Computed values

Formula & Symmetry & Case & Functional & d_min(N-Mo) [Å] \\
\hline
molybdenum (Mo) & Im-3m & complex of off-centre F_Mo with one N interstitial, 108-site supercell, F–N distance 2.76 Å, 2 shared host neighbors, F coordinated by 5 Mo and N by 4 Mo & DFT-r2SCAN & 1.92 \\